{"formula": "Pb6Cd2TeSSe6", "sg": "I4mm", "xc": "DFT (r2SCAN)", "remark": "doubtful: the gap is so narrow that the bands may be crossed or inverted", "calculated minimum direct energy gap [eV]": 0.497}
{"formula": "orthorhombic Li2AgTaSe2S2", "sg": "Fmm2, orthorhombic", "xc": "GW (G₀W₀@HSE06)", "calculated minimum direct energy gap [eV]": 3.464}
{"formula": "C6H2Br2N2O", "sg": "P212121", "case": "at 1 GPa", "xc": "rVV10", "remark": "without LO-TO splitting", "highest optical phonon frequency at Γ [cm^-1]": 3139}
{"formula": "trigonal SiGe", "sg": "P-3m1, trigonal", "xc": "DFT-PBEsol", "lowest zone-center optical phonon frequency (negative if imaginary) [cm^-1]": 60.14}